First-principles data

With DFT-LDA, we obtain for cristobalite-type aluminum phosphate [I-4] (-3% equibiaxial strain in (001)) an elastic strain energy of 3.384 meV per atom and a mean in-plane stress (negative in compression) of -0.860 GPa.